Si₀.₅Ge₀.₅(100) in which every dimer has its Si capped by OH and its Ge by H, on alternate sides of the row, etch step (*GeH)(*Si)2Si(OH) + HBr(g) → (*GeH)(*Si)SiBr(OH) + *SiH (HBr breaking the Si-Si back bond), at a site where one Si atom starts bonded to O at 1.66, Si at 2.35, Si at 2.37, Ge at 2.47 Å, 1.22 nm² cell / r²SCAN+rVV10 (remark: one random arrangement of the alloy; other bonds change too) / Si-Br distance of the newly formed bond in the product 2.27 Å / Si-H distance of the newly formed bond in the product 1.49 Å